Simulation summary

Q: What does r2SCAN give for Pd2Co5Ni [#156] (-1.5% biaxial strain in the (0001) plane)?
A: The calculated bandgap is 0.00 eV.